With HSE06, we obtain for MoPt2-type WPt2 (uniaxial strain ∥ [100]: -0.75%) a density of states N(E) averaged over approximately E_F ± 0.2 eV of 0.433 states/eV per atom and an average Fermi velocity of 6.895 10⁵ m/s. With r2SCAN+D3(BJ), we obtain for LiBa4CuC2O10 in I-42m a relative permittivity ε_r (electronic contribution, averaged over directions) of 3.652 and a polarization-averaged long-wavelength refractive index of 1.911.